Calculated properties

Calculations on Ga1 La1 O1 Se2 in Pbcm, No. 57 with HSE12s+SOC yield a hole mass (harmonic mean over directions) of 0.460 m_e.